Compound & Space group & System & Functional & Remark & Result \\
\hline
InGaZnO4 & P2/m & vacancy of Ga next to interstitial H, Ga and Zn ordered in rows, charge -1, spin 1/2, about C1 symmetry, nucleus: Ga with 5 O at 1.86 to 2.18 Å, 1.89 Å from the atom with the most spin & HSE06 & this charge is never the stable one & ⁶⁹Ga quadrupolar coupling constant C$_{Q}$ -11.6 MHz; asymmetry parameter of the electric-field-gradient (EFG) tensor 0.38; N↑ − N↓ in the atom's Voronoi cell -0.010 electrons; net s-electron spin within the atom's projector augmented-wave sphere -0.005 electrons; p contribution to the site's PAW-sphere spin magnetisation -0.010 electrons; d-orbital spin population in the atom's PAW sphere 0.001 electrons \\
GaN & - & (H$_\text{i}$ + V$_\text{N}$) complex, charge +1, spin 1/2, about Cs symmetry, nucleus: Ga with 1 H at 1.79 Å and 3 N at 1.90 to 1.91 Å, 3.46 Å from the atom with the most spin & r2SCAN on HSE06 geometries & this charge is never the stable one & ⁶⁹Ga quadrupolar coupling constant C$_{Q}$ 53.7 MHz; N↑ − N↓ in the atom's Voronoi cell 0.015 electrons \\
beta-Ga$_{2}$O$_{3}$ & C2/m & (V$_\text{Ga}$ + F$_\text{O}$) complex, charge +1, spin 3/2, on the Ga site with 4 O at a mean 1.84 Å and the O site with 3 Ga at a mean 1.91 Å, about Cs symmetry, nucleus: Ga with 6 O at 1.93 to 2.07 Å, 1.99 Å from the atom with the most spin, mean of 2 alike & DD-PBE0 on HSE06 geometries & the ground state is unsure & ⁶⁹Ga quadrupolar coupling constant C$_{Q}$ 9.96 MHz; N↑ − N↓ in the atom's Voronoi cell -0.006 electrons \\